At the PBE level, Fe3Co2Pt in P-3m1 shows a calculated energy gap of 0.00 eV.